First-principles data

cubic TaRuSb(110) on a hexagonal BN(0001) substrate by r²SCAN+rVV10 => work of separation per unit area 0.48 J/m^2, shortest distance across the interface 2.39 Å, interface dipole barrier 0.79 eV